| Compound | Space group | Method | Re(ε) at 633 nm | Dielectric loss factor ε″ at 633 nm wavelength |
|---|---|---|---|---|
| LaMgRh | Pnma | r²SCAN | 1.1 | 20 |
| Y$_2$Zn$_3$Al | Imm2 | r²SCAN | -6.4 | 7.8 |
| ScMoB4 | P6/mmm | r²SCAN | 1.5 | 22 |
| La$_2$CdSi$_2$ | P4/mbm | r²SCAN | 6.6 | 22 |